First-principles data

PBE+D3(BJ) predicts that trigonal ZrS2 (P-3m1) has a softest optical mode frequency at q = 0 (negative if unstable) of 156.9 cm-1.
PET-MAD-S 1.6 (machine-learned potential) gives tetragonal SrZnF4 (P4/mmm) a softest optical mode frequency at q = 0 (negative if unstable) of -118.7 cm-1.
r2SCAN gives rock-salt SnSb (-0.5% uniaxial deformation along [001]) a softest optical mode frequency at q = 0 (negative if unstable) of 66.63 cm-1.
MACE-MPA-0 (machine-learned potential) predicts that cubic Li2RhGa (F-43m) has a softest optical mode frequency at q = 0 (negative if unstable) of 166.1 cm-1.
PBE gives NaLi3H4 (Pmmm) (+0.75% biaxial strain in the (100) plane) a softest optical mode frequency at q = 0 (negative if unstable) of 161.3 cm-1, an ε∞ (isotropic average) of 3.815 and an isotropically averaged refractive index n(λ → ∞) of 1.953.
PBEsol gives cubic MoVSi (F-43m) a softest optical mode frequency at q = 0 (negative if unstable) of 169.5 cm-1.
SevenNet-0 (machine-learned potential) gives trigonal Bi3ScO6 (P3m1) a softest optical mode frequency at q = 0 (negative if unstable) of -71.78 cm-1.
MACE-MPA-0 (machine-learned potential) predicts that trigonal RuPdTiSi6 (P3m1) has a softest optical mode frequency at q = 0 (negative if unstable) of 48.40 cm-1.
PBE predicts that tetragonal Pb2MgMoO6 (I4/m) has a softest optical mode frequency at q = 0 (negative if unstable) of -65.39 cm-1, an ε∞ (isotropic average) of 7.155, an isotropically averaged refractive index n(λ → ∞) of 2.675 and a birefringence (ne − no) of 0.015.
PET-OMAD-S (machine-learned potential) gives hexagonal NaNbS2 (P63/mmc) (+3% biaxial (10-10) strain at constant perpendicular cell length) a softest optical mode frequency at q = 0 (negative if unstable) of 42.52 cm-1.
PBEsol gives cubic Cs2NaAlCl6 (Fm-3m) a softest optical mode frequency at q = 0 (negative if unstable) of 51.83 cm-1, an ε∞ (isotropic average) of 2.944, an isotropically averaged refractive index n(λ → ∞) of 1.716 and a birefringence (ne − no) of 0.000.
PBE+D3(BJ) gives trigonal WMoSe2Te2 (P3m1) a softest optical mode frequency at q = 0 (negative if unstable) of 29.65 cm-1.
PBEsol gives tetragonal ScCu2 (I4/mmm) a softest optical mode frequency at q = 0 (negative if unstable) of 164.4 cm-1.
PET-OMat-S+D3(BJ) (machine-learned potential) gives rhombohedral Zn7S5Se2 (R3m) a softest optical mode frequency at q = 0 (negative if unstable) of 32.84 cm-1.
MACE-MPA-0 (machine-learned potential) predicts that cubic RbNaSe (F-43m) has a softest optical mode frequency at q = 0 (negative if unstable) of 95.50 cm-1.
PBE predicts that rutile SnO2 (ε_biax = +3% in the (001) plane) has a softest optical mode frequency at q = 0 (negative if unstable) of 121.0 cm-1.